B2 ScRh, neutral rhodium vacancy defect, Rh-rich / DFT (r2SCAN) / formation energy before relaxation: 2.61 eV / change in total magnetization: 0.0 μB
monoclinic ScGa3N4 (space group No. 8), neutral nitrogen vacancy defect, site 2a at 0.56 0 0.24, N-rich / DFT (r2SCAN) / formation energy before relaxation: 3.76 eV / change in total magnetization: 1 μB
double perovskite Ba2ZnOsO6, neutral oxygen vacancy defect, O-rich / DFT (r2SCAN) / formation energy before relaxation: 3.93 eV / change in total magnetization: 2 μB
tetragonal Ta2NbRh9 (space group No. 123), neutral niobium vacancy defect, Nb-rich / DFT (r2SCAN) / formation energy before relaxation: 4.46 eV / change in total magnetization: 0.0 μB
orthorhombic LaFe2AsN (space group No. 63), neutral iron vacancy defect, Fe-rich / DFT (r2SCAN) / formation energy before relaxation: 0.66 eV / change in total magnetization: 2.9 μB
rhombohedral CdZnTe2 (space group No. 160), neutral cadmium vacancy defect, Cd-rich / r²SCAN+rVV10 / formation energy before relaxation: 2.94 eV / change in total magnetization: 0.0 μB
trigonal KCr(SO4)2 (potassium chromium(III) sulfate) (space group No. 147), neutral sulfur vacancy defect, S-rich / r²SCAN+U / formation energy before relaxation: 13.25 eV / change in total magnetization: -2 μB
antifluorite magnesium germanide (space group No. 225), neutral germanium vacancy defect, Ge-rich / DFT (r2SCAN) / formation energy before relaxation: 3.13 eV / change in total magnetization: 0.0 μB
monoclinic Ge2SiS4 (space group No. 14), neutral sulfur vacancy defect, site 4e at 0.07 0.19 0.6, S-rich / r²SCAN+rVV10 / formation energy before relaxation: 2.84 eV / change in total magnetization: 0.0 μB
MnFe3Co4 (space group Im-3m), neutral Co vacancy, Co-rich / DFT (r2SCAN) / formation energy before relaxation: 2.49 eV / change in total magnetization: -2.7 μB
ilmenite magnesium metatitanate, neutral oxygen vacancy defect, O-rich / DFT (r2SCAN) / formation energy before relaxation: 6.57 eV / change in total magnetization: 0.0 μB
cubic In7AlP8 (space group No. 216), neutral indium vacancy defect, site 4a at 0 0 0, In-rich / r²SCAN+rVV10 / formation energy before relaxation: 5.07 eV
monoclinic FeCr2Te4 (space group No. 12), neutral tellurium vacancy defect, site 4i at 0.13 0 0.46, Te-rich / DFT (r2SCAN) / formation energy before relaxation: 2.15 eV / change in total magnetization: 1 μB
rhombohedral Sr3Au2 (space group No. 148), neutral gold vacancy defect, Au-rich / DFT (r2SCAN) / formation energy before relaxation: 1.87 eV
CuInSeS (space group I212121), neutral Cu vacancy, Cu-rich / DFT (r2SCAN) / formation energy before relaxation: 0.59 eV
monoclinic InGa2Sb3 (space group No. 9), neutral indium vacancy defect, In-rich / r²SCAN+rVV10 / formation energy before relaxation: 3.08 eV
Cu2(PO4)F (space group C2/c), neutral P vacancy, P-rich / DFT (r2SCAN) / formation energy before relaxation: 15.28 eV / change in total magnetization: 1 μB
double perovskite Ba2CaMoO6, neutral oxygen vacancy defect, O-rich / DFT (r2SCAN) / formation energy before relaxation: 6.24 eV
stannite-type Cu2FeGeSe4, neutral iron vacancy defect, Fe-rich / DFT (r2SCAN) / formation energy before relaxation: 1.14 eV
tetragonal La2O2Te (lanthanum oxytelluride) (space group No. 139), neutral lanthanum vacancy defect, La-rich / DFT (r2SCAN) / formation energy before relaxation: 11.68 eV / change in total magnetization: 3 μB
hexagonal ZrCo6Ge6 (space group No. 191), neutral germanium vacancy defect, site 2e at 0 0 0.34, Ge-rich / DFT (r2SCAN) / formation energy before relaxation: 2.48 eV / change in total magnetization: 0.3 μB
tetragonal MgPt5As (space group No. 123), neutral platinum vacancy defect, site 4i at 0 0.5 0.28, Pt-rich / DFT (r2SCAN) / formation energy before relaxation: 1.34 eV / change in total magnetization: 0.0 μB
Hf5Si3 (space group P63/mcm), neutral Si vacancy, Si-rich / DFT (r2SCAN) / formation energy before relaxation: 4.27 eV
orthorhombic Cr4AlB6 (space group No. 65), neutral chromium vacancy defect, site 4i at 0 0.31 0, Cr-rich / DFT (r2SCAN) / formation energy before relaxation: 1.94 eV / change in total magnetization: -4.7 μB